Computed values

| crystal | symmetry | method | computed band gap [eV] |
|---|---|---|---|
| CuCo | R3̄m, No. 166 | LDA | 0.00 |